Calculated properties

ordered PbZr₀.₅Hf₀.₅O₃ (space group No. 225), on the lattice of Pb2ZrTiO6 | PBEsol | hole mass (harmonic mean over directions): 0.417 m_e